Calculated properties

Al(C2H5) adsorbed on Al-terminated NiAl(100)
functional: rev-vdW-DF2
d_min(Al_ads-Al_surf): 2.68 Å
d(Al–C) in the adsorbate: 1.99 Å
d(C–H) in the adsorbate: 1.10 Å
r(C–C) within the adsorbate: 1.53 Å